KSnF3 in Pnma
functional: the Bethe-Salpeter equation (on r²SCAN's bands)
Bethe-Salpeter binding energy Eb of the first singlet exciton: 1.055 eV
splitting between the lowest singlet and the lowest bright exciton: 52 meV
energy spacing from the lowest singlet exciton (S1) to the first nondark one: 52 meV
total oscillator strength density of the lowest-lying bright exciton: 4.36 per nm³
oscillator strength f of the lowest-energy bright exciton, maximized over light polarization: 13.1 per nm³
ΔEST: 961.8 meV